Calculated properties

optB88-vdW gives tetragonal AuO<sub>2</sub>Sc<sub>2</sub> [No. 139] a V/N of 15 Å3/atom.

optPBE-vdW predicts that Sr2CN2F2 [P-3m1] (+1% uniaxial strain along [1-100]) has a V/N of 17 Å3/atom.

LDA+U gives rhombohedral F<sub>6</sub>FeSc [No. 148] a magnetic moment per atom of 0.6 Bohr magnetons per atom.

vdW-DF3-opt1 gives Y3ZrCo6Al2 [R3m] a DOS near E<sub>F</sub> (about ±0.4 eV) of 1.012 states/eV per atom and an alloy formation enthalpy from the R-3m parent compounds Zr<sub>2</sub>Co<sub>3</sub>Al and Y<sub>2</sub>Co<sub>3</sub>Al of 13.59 meV per atom.